First-principles data

With HSE06, we obtain for an O vacancy with added F near the interface of monoclinic HfO2(001) on amorphous SiO2 (0.8 Å into the monoclinic HfO2 from interface 2) (remark: one site in one model; a lower state of another sort isn't counted; not checked against measurements) a binding energy (positive if bound) relative to interstitial F 3.4 Å into the monoclinic HfO2 (Fermi level at the VBM of monoclinic HfO2) of 4.15 eV and a binding energy (positive if bound) relative to interstitial F 3.4 Å into the monoclinic HfO2 (Fermi level at mid-gap of monoclinic HfO2) of 4.15 eV.